First-principles data

Task: estimate the r2SCAN molecular dynamics result for the recoil ejection of GaF from the surface of rearranged form of bare β-Ga2O3(010), then modified (O replaced by 2 F: 0.7 per nm²) (kick along the outward normal to the entire GaF group with the ligands it shares with neighbours, 3 Ga–O and 1 F–Ga surface bonds, Ga 0.53 Å beneath the top atom, cell area 1.37 nm², 0 K) (remark: not checked against measurements; the threshold for a recoil of one of its atoms alone could be quite different).
Answer: threshold recoil energy 15.8 eV and ratio of the threshold recoil energy to the frozen-atom removal energy 1.74

Task: estimate the r2SCAN molecular dynamics result for the recoil ejection of OH from the surface of Si₀.₅Ge₀.₅(100)-(2×1):H, one H per dimer atom, with an added O areal density of 19.6 nm⁻² (entire OH fragment knocked perpendicularly away from the surface, initially held by 1 O–Si bond with its O atom 1.43 Å lower than the highest atom, lateral cell area 1.22 nm², 0 K) (remark: not checked against measurements; the threshold for a recoil of one of its atoms alone could be quite different).
Answer: threshold recoil energy 7.06 eV and ratio of the threshold recoil energy to the frozen-atom removal energy 1.20

Task: estimate the r2SCAN molecular dynamics result for the recoil ejection of F from the surface of initially bare amorphous InGaZnO4, then modified (added HF: 3.4 per nm²) (kick along the outward normal to the F atom, which has 1 F-In bond to the surface and lies 0.90 Å below the highest atom, 1.16 nm² cell at 0 K) (remark: not checked against measurements; the fragment may still share charge with the slab where its flight was stopped; a weaker kick sends it skimming sideways, and might free it in the end; a learned potential made the glass).
Answer: threshold recoil energy 6.27 eV and ratio of the threshold recoil energy to the frozen-atom removal energy 1.19

Task: estimate the r2SCAN molecular dynamics result for the recoil ejection of Ni from the surface of bare Ni(110) surface (0 K, 0.68 nm² cell, outermost Ni kicked outward along the normal, 7 Ni-Ni bonds to the surface) (remark: this method missed its lab check on differences between elements' cohesive energies; may be off, as the trajectory didn't conserve energy well).
Answer: threshold recoil energy 5.44 eV and ratio of the threshold recoil energy to the frozen-atom removal energy 1.06